First-principles data

1. GeSiC2 (R3m): r2SCAN meta-GGA θD from elastic constants 913.3 K
2. Ca4AsTe2Cl (I4/mmm): DFT (PBEsol) θD from elastic constants 268.8 K